Simulation summary

(2×1) Si(100) with one hydrogen atom chemisorbed on each atom of the surface dimers, etch step (*Si)2(*SiH)SiI + HI(g) → (*Si)(*SiH)SiI2 + *SiH (HI breaking the Si-Si back bond), 1.18 nm² cell by r2SCAN+rVV10 -> μ_⊥(TS) − μ_⊥(initial surface) per cell, positive toward the vacuum -0.38 e Å, Hirshfeld charge on the reacting I atom at the transition state -0.16 e, Hirshfeld charge on the reacting H atom at the transition state -0.04 e, Δμ_⊥ per cell (initial surface → adsorbed products, outward positive) -0.26 e Å